Calculated properties

gas-phase reaction Mo(MeCp)(CO)2(NO) + SiH(OSiH3)3 → MoH(CO)2(NO) + Si(OSiH3)3(cyclo[C(CH3)CHCHCHCH]), second reactant: a molecular model of a hydride; surface modeled: silica by ωB97X-D3(BJ) => d(Mo–H) of the new bond in the first product 1.79 Å, Mo–H Mayer bond order in the first product (new bond) 0.90, Hirshfeld partial charge on the Mo atom of the first product 0.47 e, Si-C distance (new bond, second product) 1.88 Å, Mayer bond order of the second product's new silicon–carbon bond 0.92, q(Si) (Hirshfeld, reaction site, second product) 0.55 e
the transition state of the gas-phase protolysis MoH2(EtCp)2 + HI → MoH(EtCp)2I + H2, singlet path by ωB97X-D3(BJ) => d(Mo–H) of the breaking bond 2.39 Å, Mayer bond order of the scissile molybdenum–hydrogen bond 0.19, d(H–I) of the breaking bond 2.59 Å, Mayer bond order of the scissile hydrogen–iodine bond 0.05, forming Mo–I bond length 3.57 Å, Mayer bond order between the bond-forming Mo and I atoms 0.33